Calculated properties

compound  space group  system  theory  remark  result
(11-20) Al3 Cu1 Pt1 surface  P3m1  6.3 Å film  r2SCAN meta-GGA  -  surface energy 1.36 J/m²
inverse perovskite rubidium auride oxide  -  neutral Ar at an interstitial site, 40-atom cell  B1WC  -  calculated widest gap near the Fermi level 1.068 eV; calculated gap between filled and empty levels 1.068 eV
Sr2ZnAl3  Cm  La substituting for Sr (site 2 of 2), 1 in 8  optB88-vdW  doubtful: it includes the strain energy of another functional's geometry  substitution energy -0.48 eV
TiSn4Se10  C2/m  -  rVV10  -  lowest optical phonon at the zone centre (negative if imaginary) -97.50 cm⁻¹
Co3 Cu2 Ni1  P-6m2  -  DFT (PBEsol)  -  transverse speed of sound in a polycrystal 2.906 km/s; elastic Debye temperature 441.0 K
Ba1 Ir1  R-3m  neutral Ba vacancy, 28-atom cell, Ba-rich  r²SCAN+rVV10  doubtful: it includes the strain energy of another functional's geometry  formation energy 2.96 eV
C5 Ta2 Ti8  P-1  neutral Ta vacancy, 30-atom cell  r2SCAN meta-GGA  -  mean outward shift of the defect site's first shell of neighbours 0.031 Å; largest shift of a host atom 0.126 Å
FeCoSi  Pnma  (010) surface, 7.4 Å film  DFT-LDA  doubtful: it includes the strain energy of another functional's geometry  surface energy 2.88 J/m²
(0001) Co3 Cu1 Ni3 surface  P6_3/m  10.0 Å film  HSE06 hybrid DFT  doubtful: it includes the strain energy of another functional's geometry  surface energy 1.44 J/m²
tetradymite-type Sb2SeTe2  R-3m  Bi substituting for Sb, 1 in 14  HSE06+D3(BJ)  doubtful: it includes the strain energy of another functional's geometry  substitution energy -0.33 eV
Pb5 Se7 Sn2  Immm  neutral Se vacancy (site 4 of 4), 28-atom cell, from the pure elements  HSE06 hybrid DFT  doubtful: it includes the strain energy of another functional's geometry  formation energy 2.44 eV
(100) Br2 Cl4 Rb2 V1 surface  I4/mmm  10.6 Å film  HISS  -  ionization potential 7.97 eV
Ba2 Br1 C1 I1 N2  Cm  -  evGW0@r²SCAN  -  calculated widest gap near the Fermi level 5.729 eV; calculated gap between filled and empty levels 5.729 eV
Al1 Ni4 Si3 Y2  C222  Ge at the Si position (4-fold site), 1 in 9  r2SCAN meta-GGA  -  lattice constant a 5.585 Å; lattice constant b 5.599 Å; lattice constant c 9.636 Å; mean distance from the doped site to its 4 nearest neighbours 2.420 Å; change in volume per atom 0.553 %
Al4 Cu5  I4/mmm  -  r²SCAN+rVV10  -  formation energy -0.16 eV per atom
Cd3 Hg1 Te4  Amm2  Ag at the Hg position, 1 in 4  DFT-LDA  doubtful: it includes the strain energy of another functional's geometry  substitution energy 0.61 eV
Ag2 Cu3  P4/nmm  Zn at the Ag position (13-fold site), 1 in 16  r2SCAN meta-GGA  -  substitution energy -0.25 eV
In2Ga4Te5Se  -  As substituting for Te (site 3 of 5) in a sheet, 1 in 15  MACE-MPA-0 (machine-learned potential)  -  substitution energy 0.63 eV
Ga2 Ge4 La3  -  (001)-oriented film, about 8 Å thick (on the ordered crystal's own axes), with Sn for the outermost Ga  GAM  -  work function 3.67 eV
Ca2 Pb4 S1 Se3 Te2  Pmmm  -  LAK  -  calculated band gap 1.37 eV
Al1 As2 In2 P1  P1  neutral As interstitial, 24-atom cell  r2SCAN meta-GGA  doubtful  net spin moment of the cell 0.333 μB; largest spin moment on one atom 0.048 μB
(101) Cd2 Ge1 Se4 surface  I-42m  21.0 Å film  r²SCAN+rVV10  -  electron affinity 4.37 eV
B2 Fe2 Gd1  I4/mmm  -  DFT (PBEsol)  -  net magnetic moment 1.63 μB per atom
(10-11) Cr1 In1 O3 surface  R-3  8.6 Å film  DFT (PBEsol)  -  net magnetic moment 0.40 μB per atom